| formula | functional | remark | result |
|---|---|---|---|
| non-crystalline aluminum barium silicon zirconium oxide (Al0.54Ba0.25Si0.16Zr0.05O1.48) | r²SCAN+rVV10 | a learned potential made the glass; this method failed its lab check; its conductivities tend to be low | thermal conductivity at 100 K from Allen-Feldman theory 0.338 W/m-K; thermal conductivity at 150 K from Allen-Feldman theory 0.470 W/m-K; thermal conductivity at 200 K from Allen-Feldman theory 0.564 W/m-K; thermal conductivity at 250 K from Allen-Feldman theory 0.632 W/m-K; thermal conductivity at 400 K from Allen-Feldman theory 0.748 W/m-K; thermal conductivity at 500 K from Allen-Feldman theory 0.787 W/m-K |
| non-crystalline zirconium lanthanum silicon hafnium oxide (Zr0.44La0.22Si0.2Hf0.14O1.89) | r²SCAN+rVV10 | a learned potential made the glass; this method failed its lab check; its conductivities tend to be low | thermal conductivity at 600 K from Allen-Feldman theory 0.905 W/m-K |
| amorphous Y63Sc21Zr9Hf7 oxynitride with 25% N | r²SCAN+rVV10 | a learned potential made the glass; this method failed its lab check; its conductivities tend to be low | thermal conductivity at 100 K from Allen-Feldman theory 0.479 W/m-K; thermal conductivity at 150 K from Allen-Feldman theory 0.654 W/m-K; thermal conductivity at 200 K from Allen-Feldman theory 0.773 W/m-K; thermal conductivity at 250 K from Allen-Feldman theory 0.853 W/m-K; thermal conductivity at 400 K from Allen-Feldman theory 0.971 W/m-K; thermal conductivity at 500 K from Allen-Feldman theory 1.00 W/m-K |
| amorphous Si31Al23Sr23Zr23 oxynitride with 44% N | r²SCAN+rVV10 | a learned potential made the glass; this method failed its lab check; its conductivities tend to be low | thermal conductivity at 600 K from Allen-Feldman theory 0.894 W/m-K |
| non-crystalline Se-Ge-Sb (38 at.% Ge and 19 at.% Sb, balance Se) | r²SCAN+rVV10 | a learned potential made the glass; this method failed its lab check; its conductivities tend to be low | thermal conductivity at 600 K from Allen-Feldman theory 0.175 W/m-K |
| non-crystalline Ta-Al-Zr-O (cation ratio Ta:Al:Zr = 89:6:5) | r²SCAN+rVV10 | a learned potential made the glass; this method failed its lab check; its conductivities tend to be low | thermal conductivity at 100 K from Allen-Feldman theory 0.357 W/m-K; thermal conductivity at 150 K from Allen-Feldman theory 0.483 W/m-K; thermal conductivity at 200 K from Allen-Feldman theory 0.574 W/m-K; thermal conductivity at 250 K from Allen-Feldman theory 0.643 W/m-K; thermal conductivity at 400 K from Allen-Feldman theory 0.761 W/m-K; thermal conductivity at 500 K from Allen-Feldman theory 0.801 W/m-K |
| non-crystalline IZO (Zn:In = 62:38) | r²SCAN+rVV10 | a learned potential made the glass; this method failed its lab check; its conductivities tend to be low | thermal conductivity at 100 K from Allen-Feldman theory 0.459 W/m-K; thermal conductivity at 150 K from Allen-Feldman theory 0.587 W/m-K; thermal conductivity at 200 K from Allen-Feldman theory 0.672 W/m-K; thermal conductivity at 250 K from Allen-Feldman theory 0.729 W/m-K; thermal conductivity at 400 K from Allen-Feldman theory 0.814 W/m-K; thermal conductivity at 500 K from Allen-Feldman theory 0.839 W/m-K |
| non-crystalline tin gallium zinc oxide (Sn0.34Ga0.33Zn0.33O1.505) | r²SCAN+rVV10 | a learned potential made the glass; this method failed its lab check; its conductivities tend to be low | thermal conductivity at 100 K from Allen-Feldman theory 0.453 W/m-K; thermal conductivity at 150 K from Allen-Feldman theory 0.600 W/m-K; thermal conductivity at 200 K from Allen-Feldman theory 0.701 W/m-K; thermal conductivity at 250 K from Allen-Feldman theory 0.771 W/m-K; thermal conductivity at 400 K from Allen-Feldman theory 0.879 W/m-K; thermal conductivity at 500 K from Allen-Feldman theory 0.912 W/m-K |
| non-crystalline Te-Si-As (33 at.% Si and 9 at.% As, balance Te) | r²SCAN+rVV10 | a learned potential made the glass; this method failed its lab check; its conductivities tend to be low | thermal conductivity at 100 K from Allen-Feldman theory 0.108 W/m-K; thermal conductivity at 150 K from Allen-Feldman theory 0.115 W/m-K; thermal conductivity at 200 K from Allen-Feldman theory 0.118 W/m-K; thermal conductivity at 250 K from Allen-Feldman theory 0.120 W/m-K; thermal conductivity at 400 K from Allen-Feldman theory 0.123 W/m-K; thermal conductivity at 500 K from Allen-Feldman theory 0.123 W/m-K |
| non-crystalline gallium tin zinc oxide (Ga0.35Sn0.33Zn0.32O1.505) | r²SCAN+rVV10 | a learned potential made the glass; this method failed its lab check; its conductivities tend to be low | thermal conductivity at 100 K from Allen-Feldman theory 0.446 W/m-K; thermal conductivity at 150 K from Allen-Feldman theory 0.592 W/m-K; thermal conductivity at 200 K from Allen-Feldman theory 0.692 W/m-K; thermal conductivity at 250 K from Allen-Feldman theory 0.760 W/m-K; thermal conductivity at 400 K from Allen-Feldman theory 0.867 W/m-K; thermal conductivity at 500 K from Allen-Feldman theory 0.900 W/m-K |
| non-crystalline Ge-Te-Se (33 at.% Te and 17 at.% Se, balance Ge) | r²SCAN+rVV10 | a learned potential made the glass; this method failed its lab check; its conductivities tend to be low | thermal conductivity at 600 K from Allen-Feldman theory 0.188 W/m-K |
| non-crystalline tin aluminum zinc oxide (Sn0.54Al0.24Zn0.22O1.66) | r²SCAN+rVV10 | a learned potential made the glass; this method failed its lab check; its conductivities tend to be low | thermal conductivity at 600 K from Allen-Feldman theory 0.951 W/m-K |
| amorphous As16S84 | r²SCAN+rVV10 | a learned potential made the glass; this method failed its lab check; its conductivities tend to be low | thermal conductivity at 600 K from Allen-Feldman theory 0.164 W/m-K |
| amorphous Hf67Si27Ti6 oxide | r²SCAN+rVV10 | a learned potential made the glass; this method failed its lab check; its conductivities tend to be low | thermal conductivity at 100 K from Allen-Feldman theory 0.343 W/m-K; thermal conductivity at 150 K from Allen-Feldman theory 0.470 W/m-K; thermal conductivity at 200 K from Allen-Feldman theory 0.565 W/m-K; thermal conductivity at 250 K from Allen-Feldman theory 0.636 W/m-K; thermal conductivity at 400 K from Allen-Feldman theory 0.758 W/m-K; thermal conductivity at 500 K from Allen-Feldman theory 0.798 W/m-K |
| non-crystalline hafnium aluminum zirconium tantalum oxide (Hf0.6Al0.16Zr0.16Ta0.08O1.96) | r²SCAN+rVV10 | a learned potential made the glass; this method failed its lab check; its conductivities tend to be low | thermal conductivity at 100 K from Allen-Feldman theory 0.394 W/m-K; thermal conductivity at 150 K from Allen-Feldman theory 0.559 W/m-K; thermal conductivity at 200 K from Allen-Feldman theory 0.686 W/m-K; thermal conductivity at 250 K from Allen-Feldman theory 0.780 W/m-K; thermal conductivity at 400 K from Allen-Feldman theory 0.936 W/m-K; thermal conductivity at 500 K from Allen-Feldman theory 0.985 W/m-K |
| non-crystalline silicon potassium sodium oxide (Si0.55K0.3Na0.15O1.325) | r²SCAN+rVV10 | a learned potential made the glass; this method failed its lab check; its conductivities tend to be low | thermal conductivity at 100 K from Allen-Feldman theory 0.361 W/m-K; thermal conductivity at 150 K from Allen-Feldman theory 0.458 W/m-K; thermal conductivity at 200 K from Allen-Feldman theory 0.521 W/m-K; thermal conductivity at 250 K from Allen-Feldman theory 0.565 W/m-K; thermal conductivity at 400 K from Allen-Feldman theory 0.646 W/m-K; thermal conductivity at 500 K from Allen-Feldman theory 0.676 W/m-K |
| non-crystalline zinc hafnium gallium oxide (Zn0.73Hf0.2Ga0.07O1.235) | r²SCAN+rVV10 | a learned potential made the glass; this method failed its lab check; its conductivities tend to be low | thermal conductivity at 600 K from Allen-Feldman theory 0.811 W/m-K |
| non-crystalline zirconium lanthanum yttrium oxide (Zr0.47La0.28Y0.25O1.735) | r²SCAN+rVV10 | a learned potential made the glass; this method failed its lab check; its conductivities tend to be low | thermal conductivity at 600 K from Allen-Feldman theory 0.967 W/m-K |
| non-crystalline (Sn0.77Zr0.23)O2 | r²SCAN+rVV10 | a learned potential made the glass; this method failed its lab check; its conductivities tend to be low | thermal conductivity at 600 K from Allen-Feldman theory 1.00 W/m-K |
| non-crystalline Te-Sb-Ge (34 at.% Sb and 29 at.% Ge, balance Te) | r²SCAN+rVV10 | a learned potential made the glass; this method failed its lab check; its conductivities tend to be low | thermal conductivity at 100 K from Allen-Feldman theory 0.148 W/m-K; thermal conductivity at 150 K from Allen-Feldman theory 0.154 W/m-K; thermal conductivity at 200 K from Allen-Feldman theory 0.156 W/m-K; thermal conductivity at 250 K from Allen-Feldman theory 0.158 W/m-K; thermal conductivity at 400 K from Allen-Feldman theory 0.159 W/m-K; thermal conductivity at 500 K from Allen-Feldman theory 0.159 W/m-K |
| amorphous Ta58Ge30Zr12 oxide | r²SCAN+rVV10 | a learned potential made the glass; this method failed its lab check; its conductivities tend to be low | thermal conductivity at 600 K from Allen-Feldman theory 0.712 W/m-K |
| non-crystalline aluminum hafnium oxide (Al0.65Hf0.35O1.675) | r²SCAN+rVV10 | a learned potential made the glass; this method failed its lab check; its conductivities tend to be low | thermal conductivity at 100 K from Allen-Feldman theory 0.388 W/m-K; thermal conductivity at 150 K from Allen-Feldman theory 0.593 W/m-K; thermal conductivity at 200 K from Allen-Feldman theory 0.759 W/m-K; thermal conductivity at 250 K from Allen-Feldman theory 0.885 W/m-K; thermal conductivity at 400 K from Allen-Feldman theory 1.10 W/m-K; thermal conductivity at 500 K from Allen-Feldman theory 1.17 W/m-K |
| non-crystalline Te-Ge-Se (33 at.% Ge and 20 at.% Se, balance Te) | r²SCAN+rVV10 | a learned potential made the glass; this method failed its lab check; its conductivities tend to be low | thermal conductivity at 100 K from Allen-Feldman theory 0.121 W/m-K; thermal conductivity at 150 K from Allen-Feldman theory 0.126 W/m-K; thermal conductivity at 200 K from Allen-Feldman theory 0.128 W/m-K; thermal conductivity at 250 K from Allen-Feldman theory 0.129 W/m-K; thermal conductivity at 400 K from Allen-Feldman theory 0.130 W/m-K; thermal conductivity at 500 K from Allen-Feldman theory 0.130 W/m-K |
| amorphous Hf54Ta46 oxide | r²SCAN+rVV10 | a learned potential made the glass; this method failed its lab check; its conductivities tend to be low | thermal conductivity at 600 K from Allen-Feldman theory 0.951 W/m-K |
| non-crystalline Se-Te-Ge (26 at.% Te and 24 at.% Ge, balance Se) | r²SCAN+rVV10 | a learned potential made the glass; this method failed its lab check; its conductivities tend to be low | thermal conductivity at 100 K from Allen-Feldman theory 0.115 W/m-K; thermal conductivity at 150 K from Allen-Feldman theory 0.121 W/m-K; thermal conductivity at 200 K from Allen-Feldman theory 0.124 W/m-K; thermal conductivity at 250 K from Allen-Feldman theory 0.125 W/m-K; thermal conductivity at 400 K from Allen-Feldman theory 0.127 W/m-K; thermal conductivity at 500 K from Allen-Feldman theory 0.127 W/m-K |
| non-crystalline lanthanum hafnium lead oxide (La0.5Hf0.4Pb0.1O1.65) | r²SCAN+rVV10 | a learned potential made the glass; this method failed its lab check; its conductivities tend to be low | thermal conductivity at 600 K from Allen-Feldman theory 0.791 W/m-K |
| non-crystalline hafnium silicon aluminum oxide (Hf0.66Si0.25Al0.09O1.955) | r²SCAN+rVV10 | a learned potential made the glass; this method failed its lab check; its conductivities tend to be low | thermal conductivity at 100 K from Allen-Feldman theory 0.352 W/m-K; thermal conductivity at 150 K from Allen-Feldman theory 0.485 W/m-K; thermal conductivity at 200 K from Allen-Feldman theory 0.588 W/m-K; thermal conductivity at 250 K from Allen-Feldman theory 0.664 W/m-K; thermal conductivity at 400 K from Allen-Feldman theory 0.795 W/m-K; thermal conductivity at 500 K from Allen-Feldman theory 0.839 W/m-K |
| non-crystalline Te-Ge-Ga (18 at.% Ge and 16 at.% Ga, balance Te) | r²SCAN+rVV10 | a learned potential made the glass; this method failed its lab check; its conductivities tend to be low | thermal conductivity at 600 K from Allen-Feldman theory 0.136 W/m-K |
| non-crystalline Se-As-Ge (28 at.% As and 17 at.% Ge, balance Se) | r²SCAN+rVV10 | a learned potential made the glass; this method failed its lab check; its conductivities tend to be low | thermal conductivity at 600 K from Allen-Feldman theory 0.146 W/m-K |
| non-crystalline Te-Ge-Si (32 at.% Ge and 29 at.% Si, balance Te) | r²SCAN+rVV10 | a learned potential made the glass; this method failed its lab check; its conductivities tend to be low | thermal conductivity at 600 K from Allen-Feldman theory 0.171 W/m-K |
| non-crystalline Ge-Sb-Se-Te (28 at.% Sb, 20 at.% Se and 13 at.% Te, balance Ge) | r²SCAN+rVV10 | a learned potential made the glass; this method failed its lab check; its conductivities tend to be low | thermal conductivity at 600 K from Allen-Feldman theory 0.167 W/m-K |
| non-crystalline Ge-Se-Te-Sb (28 at.% Se, 25 at.% Te and 15 at.% Sb, balance Ge) | r²SCAN+rVV10 | a learned potential made the glass; this method failed its lab check; its conductivities tend to be low | thermal conductivity at 600 K from Allen-Feldman theory 0.165 W/m-K |